- SrAg$_{2}$Te$_{2}$ in #139: MN15-L calculated electronic band gap 0.84 eV
- AgCo$_{7}$ in #123: r2SCAN+rVV10 cell volume per atom 11.6 A^3/atom
- Li5PS in P4/mmm: SOGGA heat of formation -0.90 eV/atom
- Ti$_{2}$PdN in #166: RPA@r2SCAN heat of formation -1.15 eV/atom
- Ca$_{2}$Zn$_{3}$Se$_{4}$Te in #44: r²SCAN mass density 4.206 g/cm³, mean nearest-neighbour (NN) spacing 2.603 angstrom, lattice parameter a 4.221 angstrom, b-axis length 4.274 angstrom, lattice parameter c 31.51 angstrom, average Ca-site bond length (4 nearest neighbors) 2.854 angstrom
- α-strontium metasilicate in #15, +1.2% equibiaxial strain in (001): r²SCAN strain-induced change in total energy 1.428 meV atom⁻¹, average in-plane normal stress (+ tensile, − compressive) 1.263 GPa
- BaSr2Ga4O9 in R32: HLE17 hole effective mass (harmonic mean over directions) 2.150 m0
- Sc$_{2}$Cu$_{2}$S$_{2}$TeSe in #8: PBEsol heat of formation -1.15 eV/atom
- CaBr$_{4}$ in #2: PET-MAD-S 1.6 (machine-learned potential) cell volume per atom 31.7 A^3/atom
- Cd$_{2}$Mg$_{3}$ZnS$_{6}$ in #8: PBEsol hole effective mass (harmonic mean over directions) 0.533 m0, arithmetic mean of the Voigt and Reuss shear moduli 19.12 GPa, E$_{Hill}$ 51.98 GPa, maximum phonon frequency at Γ (simulation cell) 373.5 1/cm, Poisson's ratio ν$_{H}$ in the Hill approximation 0.359, v$_{L}$ (polycrystal) 5.065 km/s
- pyrite-type MgSe$_{2}$: MS2 (remark: doubtful: it includes the strain energy of another functional's geometry) heat of formation -0.97 eV/atom
- MgSe in P42/mnm: HISS calculated direct gap E$_{g}$,dir 4.061 eV; vs measured: MgSe (zinc blende, F-43m): band gap 4.05 eV (300 K)
- NiAl5 in C2/m: PET-OMAD-S (machine-learned potential) cell volume per atom 14.5 A^3/atom
- CuAgCdSiS$_{2}$Te$_{2}$ in #5: GW (G0W0@HSE06) calculated direct gap E$_{g}$,dir 1.342 eV
- Pd$_{6}$InSn in #225: r²SCAN mass density 11.32 g/cm³, mean nearest-neighbour (NN) spacing 2.828 angstrom, lattice parameter a 7.999 angstrom, average Pd-site bond length (12 nearest neighbors) 2.828 angstrom
- KSrHgBi in F-43m: PBEsol (remark: without LO-TO splitting) highest phonon wavenumber at q = 0 (without LO–TO splitting) 133 1/cm
- Hg$_{2}$SeTe in #156: HISS+SOC (remark: doubtful: the k-mesh, or the interpolation on it, may be too coarse) calculated direct gap E$_{g}$,dir 0.321 eV
- Zn3Se2Te in Imm2: PBEsol (remark: doubtful) ⟨ε$_{∞}$⟩ 8.089, Tr(κ$_{L}$)/3 at room temperature 11.62 W/(m K), directionally averaged lattice thermal conductivity at room temperature without isotope scattering 12.10 W/(m K), static refractive index n(0) averaged over directions 2.844
- Mg2PbSiSb4 in I-4: HSE06 heat of formation -0.11 eV/atom
- Ge$_{3}$PO$_{4}$F$_{3}$ in #1: r²SCAN calculated electronic band gap 4.58 eV
- Ti$_{3}$Se in #63, using the Ti$_{3}$S cell parameters: r²SCAN lowest q = 0 optical phonon frequency ν$_{opt}$ (minus sign if imaginary) 110.1 1/cm
- strontium digermanide in #141: r²SCAN density of states N(E) averaged over approximately E$_{F}$ ± 0.2 eV 0.351 states/eV per atom, unscreened plasma energy averaged over polarisation directions 3.568 eV, intraband plasma energy for polarisation parallel to the basal plane 3.916 eV, intraband plasma frequency ω$_{p}$ (E ∥ c) 2.744 eV, ⟨ρλ⟩ (orientational average) 23.69 10⁻¹⁶ Ω m², ρλ perpendicular to the c-axis 20.14 10⁻¹⁶ Ω m²
- MnP-type tungsten phosphide: GAM density of states N(E) averaged over approximately E$_{F}$ ± 0.2 eV 0.457 states/eV per atom
- Mg$_{3}$GaN$_{3}$ in #123: SevenNet-0 (machine-learned potential) (remark: without LO-TO splitting) highest phonon wavenumber at q = 0 (without LO–TO splitting) 715 1/cm
- WPdPt in Cmcm, +3.6% biaxial strain in the (100) plane: HSE06 lowest q = 0 optical phonon frequency ν$_{opt}$ (minus sign if imaginary) 69.64 1/cm
- Ca$_{6}$Mg$_{2}$C in #225: LDA (remark: doubtful) density of states N(E) averaged over approximately E$_{F}$ ± 0.2 eV 0.965 states/eV per atom
- CuIn$_{4}$AlTe$_{8}$ in #111: r2SCAN+rVV10+SOC cell volume per atom 33.5 A^3/atom
- NaSrP in #189: GW (G0W0@PBEsol) calculated direct gap E$_{g}$,dir 2.102 eV
- AlB3N4 in P-4m2, +2.4% biaxial strain in the (001) plane: LDA cell volume per atom 7.0 A^3/atom
- SnGe$_{4}$ in #74: r²SCAN density of states N(E) averaged over approximately E$_{F}$ ± 0.2 eV 0.028 states/eV per atom
- AgCuAsO$_{4}$ in #82, shear strain of +4.5% between the [100] and [001] directions: PBEsol highest spin magnetic moment among all atomic sites 0.507 μB, strain-induced change in total energy 1.891 meV atom⁻¹, tangential stress 1.022 GPa
- Ta4V2C3 in P3m1: PET-OMAD-S (machine-learned potential) cell volume per atom 12.6 A^3/atom